DFT results

When a cluster of 3 Au atoms on the bare TiN(100) surface (most stable structure located, not reacted with the substrate) is calculated with DFT-PBEsol (remark: the same calculation in r2SCAN+rVV10 missed its lab check), the cluster binding energy per atom vs. separated adatoms on the surface (positive = bound) is 0.19 eV, the dissociation energy for loss of one atom as an isolated adatom is 0.43 eV, the energy per atom above the bulk-metal reference is 0.96 eV and the energy released per atom on forming the adsorbed cluster from free gas-phase atoms (positive if exothermic) is 2.77 eV.
When Ta2 on θ-TaN(0001) terminated by a full NH layer in place of the next N (putative ground state, reactive adsorption included) is calculated with RPBE (remark: the same calculation in r2SCAN+rVV10 missed its lab check; it reacts with the surface, and a lower structure may well be missing; an idealized termination), the cluster binding energy per atom vs. separated adatoms on the surface (positive = bound) is 0.17 eV, the energy per atom above the bulk-metal reference is -0.44 eV and the energy released per atom on forming the adsorbed cluster from free gas-phase atoms (positive if exothermic) is 7.92 eV.
When Mo_6/SiO2(101) (α-cristobalite, 4.9 Si-CH3 nm⁻²) (most stable structure located, not reacted with the substrate) is calculated with r2SCAN+rVV10 (remark: this method missed its lab check; rests on an intact structure that is metastable against reacting with the surface), the cluster binding energy per atom vs. separated adatoms on the surface (positive = bound) is 2.55 eV, the dissociation energy for loss of one atom as an isolated adatom is 3.87 eV, the energy per atom above the bulk-metal reference is 3.19 eV, the energy released per atom on forming the adsorbed cluster from free gas-phase atoms (positive if exothermic) is 2.80 eV, the splitting energy into 4-atom + 2-atom adsorbed clusters is 4.84 eV and the splitting energy into 3-atom + 3-atom adsorbed clusters is 6.52 eV.
We ran r2SCAN+rVV10 on Cu3 cluster adsorbed on clean alpha-Al2O3(0001) (most stable structure located, not reacted with the substrate) (remark: this method missed its lab check; the flat form isn't level) and found that its cluster binding energy per atom vs. separated adatoms on the surface (positive = bound) is 1.03 eV, its dissociation energy for loss of one atom as an isolated adatom is 1.18 eV, its energy per atom above the bulk-metal reference is 1.70 eV and its energy released per atom on forming the adsorbed cluster from free gas-phase atoms (positive if exothermic) is 2.44 eV.
We ran r2SCAN+rVV10 on a 6-atom Au cluster on Cu(100) (lowest form found, unreacted with the surface) (remark: this method missed its lab check; a larger cell may hold a lower, longer shape) and found that its cluster binding energy per atom vs. separated adatoms on the surface (positive = bound) is 0.14 eV, its dissociation energy for loss of one atom as an isolated adatom is 0.15 eV, its energy per atom above the bulk-metal reference is -0.09 eV, its energy released per atom on forming the adsorbed cluster from free gas-phase atoms (positive if exothermic) is 3.91 eV, its splitting energy into 4-atom + 2-atom adsorbed clusters is 0.23 eV and its splitting energy into 3-atom + 3-atom adsorbed clusters is 0.08 eV.
We ran rev-vdW-DF2 on Cu cluster with 2 atoms on H-covered Si(111), at one H per top Si atom (most stable structure located, not reacted with the substrate) (remark: the same calculation in r2SCAN+rVV10 missed its lab check; an atom lies within the surface; includes the cost of raising sunken adatoms to the surface; rests on an intact structure that is metastable against reacting with the surface) and found that its cluster binding energy per atom vs. separated adatoms on the surface (positive = bound) is 0.13 eV and its dissociation energy for loss of one atom as an isolated adatom is 0.25 eV.
When an adsorbed Bi 2-mer on O-modified Ru(0001) (2×2 adlayer, θ = 1/4, hcp threefold sites) (most stable structure located, not reacted with the substrate) is calculated with RPBE (remark: the same calculation in r2SCAN+rVV10 missed its lab check), the cluster binding energy per atom vs. separated adatoms on the surface (positive = bound) is -0.15 eV, the dissociation energy for loss of one atom as an isolated adatom is -0.29 eV and the energy released per atom on forming the adsorbed cluster from free gas-phase atoms (positive if exothermic) is 2.86 eV.
We ran r2SCAN+rVV10 on Au_2 on single-layer WSe2 (most stable structure located, not reacted with the substrate) (remark: this method missed its lab check) and found that its cluster binding energy per atom vs. separated adatoms on the surface (positive = bound) is 0.99 eV, its dissociation energy for loss of one atom as an isolated adatom is 1.98 eV, its energy per atom above the bulk-metal reference is 1.88 eV and its energy released per atom on forming the adsorbed cluster from free gas-phase atoms (positive if exothermic) is 1.94 eV.
We ran RPBE on adsorbed Sb cluster of size n = 2 on W(110) (most stable structure located, not reacted with the substrate) (remark: the same calculation in r2SCAN+rVV10 missed its lab check) and found that its cluster binding energy per atom vs. separated adatoms on the surface (positive = bound) is -0.11 eV, its dissociation energy for loss of one atom as an isolated adatom is -0.22 eV and its energy released per atom on forming the adsorbed cluster from free gas-phase atoms (positive if exothermic) is 4.06 eV.
We ran HSE06+D3(BJ)//r2SCAN+rVV10 on a supported Mo_6 cluster on bare m-HfO2(-111) (most stable structure located, not reacted with the substrate) (remark: the same calculation in r2SCAN+rVV10 missed its lab check; rests on an intact structure that is metastable against reacting with the surface) and found that its cluster binding energy per atom vs. separated adatoms on the surface (positive = bound) is 2.26 eV.
When Ag_2 on single-layer MoS2 (most stable structure located, not reacted with the substrate) is calculated with HSE06+D3(BJ)//r2SCAN+rVV10 (remark: the same calculation in r2SCAN+rVV10 missed its lab check), the cluster binding energy per atom vs. separated adatoms on the surface (positive = bound) is 0.49 eV, the dissociation energy for loss of one atom as an isolated adatom is 0.98 eV and the energy released per atom on forming the adsorbed cluster from free gas-phase atoms (positive if exothermic) is 1.34 eV.
We ran rev-vdW-DF2 on Ni_5 on single-layer WS2 (most stable structure located, not reacted with the substrate) (remark: the same calculation in r2SCAN+rVV10 missed its lab check) and found that its cluster binding energy per atom vs. separated adatoms on the surface (positive = bound) is 0.14 eV, its dissociation energy for loss of one atom as an isolated adatom is 0.24 eV, its energy per atom above the bulk-metal reference is 1.56 eV and its splitting energy into 3-atom + 2-atom adsorbed clusters is 0.32 eV.
When Pt_4 on graphene (most stable structure located, not reacted with the substrate) is calculated with r2SCAN+rVV10 (remark: this method missed its lab check), the cluster binding energy per atom vs. separated adatoms on the surface (positive = bound) is 1.58 eV, the dissociation energy for loss of one atom as an isolated adatom is 2.26 eV, the energy per atom above the bulk-metal reference is 2.78 eV, the energy released per atom on forming the adsorbed cluster from free gas-phase atoms (positive if exothermic) is 3.33 eV and the splitting energy into 2-atom + 2-atom adsorbed clusters is 3.30 eV.
When a cluster of 2 Pt atoms on the bare TaC(100) surface (most stable structure located, not reacted with the substrate) is calculated with DFT-PBEsol (remark: the same calculation in r2SCAN+rVV10 missed its lab check), the cluster binding energy per atom vs. separated adatoms on the surface (positive = bound) is 0.38 eV, the dissociation energy for loss of one atom as an isolated adatom is 0.76 eV and the energy per atom above the bulk-metal reference is 0.64 eV.
We ran RPBE on a 6-atom Ru cluster on Ti(0001) (lowest form found, unreacted with the surface) (remark: the same calculation in r2SCAN+rVV10 missed its lab check; the slab's magnetism may be an artefact) and found that its cluster binding energy per atom vs. separated adatoms on the surface (positive = bound) is -0.06 eV, its energy per atom above the bulk-metal reference is -0.34 eV, its energy released per atom on forming the adsorbed cluster from free gas-phase atoms (positive if exothermic) is 6.31 eV, its splitting energy into 4-atom + 2-atom adsorbed clusters is 0.01 eV and its splitting energy into 3-atom + 3-atom adsorbed clusters is 0.03 eV.